We ran MACE-MPA-0 (machine-learned potential) on an atomically thin sheet of Nb2W2Te3Se5 and found that its energy of mixing from NbWSe4 and NbWTe4 as such sheets is 1.268 meV/atom.